[r²SCAN+rVV10] rock-salt KF(100)/cubic MgSe(100) junction: interfacial work of separation = 0.479 J m⁻², shortest distance across the interface = 2.45 angstrom, interface dipole = -3.61 eV
[r²SCAN+rVV10 with HSE06 band edges] Fm-3m NaCl(100) on P-3m1 CaZn2P2(10-11): E_v(NaCl) - E_v(CaZn2P2) = -3.97 eV, E_c(NaCl) - E_c(CaZn2P2) = 1.22 eV
[r²SCAN+rVV10] cubic AgBr(100)/tetragonal Ba2CaWO6(001) junction: interfacial work of separation = 0.907 J m⁻², shortest distance across the interface = 2.20 angstrom, interface dipole = 2.38 eV
[r²SCAN+rVV10] Fm-3m SrS(100) on R-3m CsICl2(12-32): interfacial work of separation = 0.214 J m⁻², shortest distance across the interface = 3.12 angstrom, interface dipole = 0.628 eV